{"formula": "TiN(111), with a full layer of O in the places of the next N, after adsorbing 3.2 F per nm²", "case": "reaction 1/2 F2(g) → F(surface), 0.93 nm² cell", "xc": "r2SCAN+rVV10", "remark": "not checked against measurements; a rebuilt layer, which a real surface needn't reach", "mean energy change of the reaction on going from zero to this coverage [eV]": -4.17}
{"formula": "NiAl(110) surface carrying 26.0 adsorbed oxygen atoms per nm², with no adsorbates beforehand", "case": "reaction O(g) → O(surface), 0.92 nm² cell", "xc": "rev-vdW-DF2//r2SCAN+rVV10", "remark": "r2SCAN+rVV10 missed its lab check; a rebuilt layer, which a real surface needn't reach", "mean energy change of the reaction on going from zero to this coverage [eV]": -7.02}
{"formula": "rearranged OH-terminated amorphous SiO2 after adsorption of 5.5 HF/nm²", "case": "reaction HF(g) → HF(surface, split or whole), 1.45 nm² cell", "xc": "r2SCAN+rVV10", "remark": "not checked against measurements; a rebuilt layer, which a real surface needn't reach; one patch of a glass that a learned potential made", "mean energy change of the reaction on going from zero to this coverage [eV]": -0.91, "mean ΔE_rxn from 4.1 nm⁻² up to this coverage [eV]": -0.76}
{"formula": "rearranged form of bare monoclinic HfO2(001), after replacing 2.8 O per nm² by S", "case": "reaction O(surface) + H2S(g) → S(surface) + H2O(g), 1.05 nm² cell", "xc": "r2SCAN+rVV10", "remark": "not checked against measurements", "mean energy change of the reaction on going from zero to this coverage [eV]": -0.28, "mean ΔE_rxn from 0.9 nm⁻² up to this coverage [eV]": -0.24}
{"formula": "clean Cu(111) surface after uptake of 1.5 Br atoms/nm²", "case": "reaction 1/2 Br2(g) → Br(surface), 0.66 nm² cell", "xc": "r2SCAN+rVV10", "remark": "this method missed its lab check", "mean energy change of the reaction on going from zero to this coverage [eV]": -2.17}
{"formula": "initially bare Si0.5Ge0.5(100), with buckled dimers (p(2×2)), after adsorbing 9.8 Br per nm²", "case": "reaction HBr(g) → Br(surface) + 1/2 H2(g), 1.23 nm² cell", "xc": "RPBE//r2SCAN+rVV10", "remark": "r2SCAN+rVV10 missed its lab check on metals; a rebuilt layer, which a real surface needn't reach; one random arrangement of the alloy", "mean energy change of the reaction on going from zero to this coverage [eV]": -0.72}
{"formula": "rearranged form of fluorinated β-Ga2O3(010), with terminal F and bridging F, after replacing 1.5 O per nm² by 2 F each", "case": "reaction O(surface) + 2 HF(g) → 2 F(surface) + H2O(g), 1.37 nm² cell", "xc": "HSE06//r2SCAN+rVV10", "remark": "not checked against measurements", "mean energy change of the reaction on going from zero to this coverage [eV]": -0.81, "mean ΔE_rxn from 0.7 nm⁻² up to this coverage [eV]": -1.16}
{"formula": "surface formed by adsorbing HBr on bare MgO(100) at an areal density of 8.5 nm⁻²", "case": "reaction HBr(g) → HBr(surface, split or whole), 1.41 nm² cell", "xc": "RPBE//r2SCAN+rVV10", "remark": "not checked against measurements; a rebuilt layer, which a real surface needn't reach", "mean energy change of the reaction on going from zero to this coverage [eV]": -0.83, "mean ΔE_rxn from 5.7 nm⁻² up to this coverage [eV]": -1.05}
{"formula": "hydroxylated bixbyite Y2O3(111) [3.1 bridging OH nm⁻², 2.1 OH nm⁻² → Cl]", "case": "reaction OH(surface) + HCl(g) → Cl(surface) + H2O(g), 1.94 nm² cell", "xc": "r2SCAN+rVV10", "remark": "not checked against measurements", "mean energy change of the reaction on going from zero to this coverage [eV]": -0.93, "mean ΔE_rxn from 1.0 nm⁻² up to this coverage [eV]": -0.77}
{"formula": "HF adsorbed on clean Ge(100)-p(2×2) with tilted dimers, 3.1 molecules nm⁻²", "case": "reaction HF(g) → HF(surface, split or whole), 1.28 nm² cell", "xc": "HSE06//r2SCAN+rVV10", "remark": "r2SCAN+rVV10 missed its lab check on metals", "mean energy change of the reaction on going from zero to this coverage [eV]": -1.47, "mean ΔE_rxn from 1.6 nm⁻² up to this coverage [eV]": -1.49}
{"formula": "Si(110) with one H on every top Si atom after H→F exchange of 7.2 per nm²", "case": "reaction H(surface) + 1/2 F2(g) → F(surface) + 1/2 H2(g), 1.25 nm² cell", "xc": "r2SCAN+rVV10", "remark": "this method missed its lab check on metals", "mean energy change of the reaction on going from zero to this coverage [eV]": -3.79}
{"formula": "bromine-modified amorphous InGaZnO4 (bare starting surface, 0.9 substitutions/nm², each replacing one O with 2 Br)", "case": "reaction O(surface) + Br2(g) → 2 Br(surface) + 1/2 O2(g), 1.16 nm² cell", "xc": "HSE06//r2SCAN+rVV10", "remark": "not checked against measurements; one patch of a glass that a learned potential made", "mean energy change of the reaction on going from zero to this coverage [eV]": -1.64}
{"formula": "hydroxylated rutile SnO2(110), with 4.7 terminal OH and 4.7 bridging OH per nm², after replacing 7.0 OH per nm² by F", "case": "reaction OH(surface) + HF(g) → F(surface) + H2O(g), 1.29 nm² cell", "xc": "rev-vdW-DF2//r2SCAN+rVV10", "remark": "not checked against measurements; sensitive to the slab's thickness", "mean energy change of the reaction on going from zero to this coverage [eV]": -0.05, "mean ΔE_rxn from 4.7 nm⁻² up to this coverage [eV]": 0.24}
{"formula": "clean Mo(110) surface after uptake of 10.7 S atoms/nm²", "case": "reaction S(g) → S(surface), 0.84 nm² cell", "xc": "r2SCAN+rVV10", "remark": "this method missed its lab check", "mean energy change of the reaction on going from zero to this coverage [eV]": -5.65}
{"formula": "clean Ru(0001) surface after uptake of 1.3 Br atoms/nm²", "case": "reaction 1/2 Br2(g) → Br(surface), 0.76 nm² cell", "xc": "rev-vdW-DF2//r2SCAN+rVV10", "remark": "r2SCAN+rVV10 missed its lab check", "mean energy change of the reaction on going from zero to this coverage [eV]": -2.47}
{"formula": "initially bare Al(110), after adsorbing 6.7 Cl per nm²", "case": "reaction 1/2 Cl2(g) → Cl(surface), 0.90 nm² cell", "xc": "RPBE//r2SCAN+rVV10", "remark": "r2SCAN+rVV10 missed its lab check", "mean energy change of the reaction on going from zero to this coverage [eV]": -2.01, "mean ΔE_rxn from 4.4 nm⁻² up to this coverage [eV]": -1.91}